First-principles data

r2SCAN+rVV10 run on SrPbO2 (Pmc2_1, #26) finished: average electron effective mass = 0.36 m₀
DFT (LDA) run on Li3GaI4 (I4/mmm) finished: average electron effective mass = 0.20 m₀